{"compound": "a free-standing (100) film of 4 cation layers cut from polar orthorhombic (Pca21) Hf0.5Zr0.5O2", "system": "polar axis c, Hf and Zr in alternate planes, bare", "method": "one-shot HSE06 on r²SCAN+rVV10 orbitals and geometries", "remark": "not checked against measurements", "ΔE_bulk of the parent phase relative to the m-phase (P21/c) [meV per cation]": 66.1}
{"compound": "amorphous InGaZnO4 with a low mass density of 5.53 g cm⁻³", "system": "O atom (bonded to 2 Ga and 1 Zn; 2.96 Å from the defect) at interstitial H (charge -1; as a hydroxyl; nearest metals Ga at 2.4 Å, In at 2.6 Å, In at 2.8 Å, Ga at 2.8 Å and In at 2.8 Å)", "method": "r2SCAN", "remark": "not checked against measurements; a learned potential made the glass; the structure isn't a minimum in HSE06; metals trap two of the electrons, and in HSE06 such forms are almost never as stable as charge +1; includes a lasting rearrangement of the glass; without the cell's charged background, about 0.2 eV higher per unit of positive charge; with the core hole its sign may differ", "O 1s binding energy shift without final-state effects, relative to the O average in the defect-free film [eV]": 0.37, "initial-state chemical shift of the O 1s XPS binding energy from the same atom's defect-free value [eV]": -0.05}
{"compound": "a-In-Zn-O (cation ratio In:Zn = 1:2)", "system": "In atom (neighbours O at 2.13, 2.14 and 2.15 Å; nearest metal Zn at 2.84 Å; 4.09 Å from the defect) with the most spin in its sphere at an O vacancy holding one H (charge 0; as H on metal; the missing O was bonded to 4 Zn; nearest metals Zn at 1.7 Å, Zn at 1.8 Å, Zn at 2.3 Å, Zn at 3.2 Å and Zn at 3.4 Å)", "method": "r2SCAN", "remark": "a learned potential made the glass; this form is never the stable one in HSE06", "s-channel spin population in the atom's projector augmented-wave sphere [electrons]": 0.167, "p-orbital spin population in the atom's PAW sphere [electrons]": 0.089, "d-projected spin population within the atomic PAW sphere [electrons]": -0.004}
{"compound": "coincidence interface of Cu(111) with Al-terminated wurtzite AlN(0001)", "system": "matched at 13:9 surface cells, rotated by 13.9°, AlN strained by -2.2% and -2.2%", "method": "r2SCAN", "remark": "this method missed its lab check; an idealized interface; depends a little on the partner's thickness", "work of adhesion, W_ad [J m⁻²]": 3.15}
{"compound": "Ti(N(CH3)2)3Cp adsorbed on Si-terminated C49-TiSi2(021) (axes a < c < b)", "method": "detailed balance with unit sticking on r²SCAN+rVV10//rev-vdW-DF2", "remark": "the same calculation in rev-vdW-DF2 missed its lab check on binding energies", "log10 k_des (s⁻¹) at 200 °C": 6.9, "log10 k_des (s⁻¹) at 300 °C": 9.2, "log10 k_des (s⁻¹) at 400 °C": 10.9}
{"compound": "the gas-phase reaction MgCl(SH) → MgCl + SH", "method": "a collision-limit estimate on r²SCAN-D4//PBE0-D3(BJ)", "remark": "not checked against measurements", "maximum possible log10 k∞ at 200 °C, k∞ in s⁻¹": -20.3, "maximum possible log10 k∞ at 300 °C, k∞ in s⁻¹": -13.8, "maximum possible log10 k∞ at 400 °C, k∞ in s⁻¹": -9.3}
{"compound": "forward reaction of the aqueous equilibrium H2O2 + [B(OH)4]⁻ ⇌ H2O + [B(OH)3(OOH)]⁻", "system": "undissociated molecules at 1 mol/L in pure water, no explicit solvent", "method": "ωB97M-V/C-PCM//B3LYP-D4", "remark": "checked against only a few measurements", "Δ_rG(25 °C) [kJ mol⁻¹]": -16.3}
{"compound": "formation of SiH2F(OH) and SiH4 from SiH2F(SiH3) and H2O in aqueous solution", "system": "undissociated molecules at 1 mol/L in pure water, no explicit solvent", "method": "DLPNO-CCSD(T)/CBS//B3LYP-D4 plus ωB97M-V/SMD solvation", "remark": "checked against only a few measurements", "Δ_rG(25 °C) [kJ mol⁻¹]": -116.6}